Computed values

compound & symmetry & system & functional & volume [Å³ per atom] \\
\hline
ordered Mg₀.₅Zn₀.₅O & Pmc2₁ & uniaxially strained by -1% along [100] & GGA-PBEsol & 11.8 \\
Hf3Zr3Al6C10 & P-3m1 & - & SevenNet-l3i5 (machine-learned potential) & 12.2 \\